* CsRbAg2Br6 (I-4m2): PET-OMat-S (machine-learned potential) volume 34.2 Å³/atom
* intermetallic Zr3PdZn8 (Cm), neutral V_Zn (site 1 of 4), 36-atom cell: DFT (PBEsol) density of states within about 0.4 eV of the Fermi level 0.605 states/eV per atom
* intermetallic Mg2PtPd3 (Cmmm), (100) facet, 6.0 Å film: HSE06 hybrid DFT calculated band gap 0.00 eV
* Ta2Ag (P-1): r2SCAN+SOC calculated band gap 0.00 eV
* intermetallic Pt3Cu, (110) film, about 10 Å thick ({100} on the underlying cubic axes): r2SCAN meta-GGA density of states within about 0.2 eV of the Fermi level 1.270 states/eV per atom
* ZrCo2P2 (P-3m1), (11-20) surface, 3.6 Å film: MS-PBEl (remark: doubtful: it includes the strain energy of another functional's geometry) surface energy 1.83 J/m2
* Ca4AlGa3As4O4 (Cm): MACE-MPA-0+D3(BJ) (machine-learned potential) bulk modulus 70 GPa
* titanium platinum silicide (TiPt3Si6) (P3m1), neutral V_Si (site 5 of 6), 30-atom cell: MS1 density of states within about 0.4 eV of the Fermi level 0.371 states/eV per atom